Cl-passivated Si(001)-(2×1) with rebonded SB step edges, reaction GeH4(g) + Cl* → GeH3* + HCl(g) (exchange with a surface group; the two bonds swap partners) at a surface Si atom that is rebonded to a step, 4.73 nm² simulation cell by transition-state theory on ωB97M-V//r2SCAN+rVV10 (remark: not checked against measurements) => log10 of the surface reaction rate constant in s⁻¹, starting from the adsorbed state, at 800 °C 3.7
otherwise H-covered Si(001) with a (2×1) reconstruction, reaction SiH2Cl2(g) → SiH2Cl* + Cl* (dissociative adsorption; SiH2Cl goes to the Ge atom and Cl to the Si atom) at the two atoms of one dimer (bare Si and bare Ge), 2.36 nm² simulation cell by transition-state theory on ωB97M-V//r2SCAN+rVV10 (remark: r2SCAN+rVV10 missed its lab check on barriers) => log10 of the surface reaction rate constant in s⁻¹, starting from the adsorbed state, at 800 °C 10.8, log10 of the surface reaction rate constant in s⁻¹, starting from the adsorbed state, at 1000 °C 11.0
non-crystalline SiO2 with 4.1 surface OH per nm², reaction O-SiMe(OMe)2* + H2O → O-SiMe(OH)(OMe)* + MeOH (co-reactant's ligand exchange; following O-H* + SiMe(OMe)3 → O-SiMe(OMe)2* + MeOH; the grafted Si is bonded to one O of the surface), 1.45 nm² simulation cell by transition-state theory on rev-vdW-DF2//r2SCAN+rVV10 (remark: r2SCAN+rVV10 missed its lab check on barriers; one patch of a glass that a learned potential made) => log10 of the surface reaction rate constant in s⁻¹, starting from the adsorbed state, at 300 °C 2.2, log10 of the surface reaction rate constant in s⁻¹, starting from the adsorbed state, at 400 °C 3.5